DFT results

1. clean amorphous Al₂O₃, surface Al atom (bonded to 4 O, and to N of the adsorbate; 1.2 Å below the adsorbate-free surface's top heavy atom) beside intact adsorbed pyridine, coverage 0.90 per nm²: r2SCAN+rVV10 (remark: one small patch, and a learned potential made the glass; a bond of the surface opens) shortest bond length Al-O 1.78 Å, longest bond length Al-O 1.88 Å, bond length Al-N (to the adsorbate) 2.00 Å